GdVO3 (P-1) by r²SCAN+U (remark: has imaginary modes) → min. phonon freq. (imag. as negative) -16 cm^-1, highest lattice vibrational frequency 646 cm^-1, highest Γ-point LO phonon wavenumber 639 cm^-1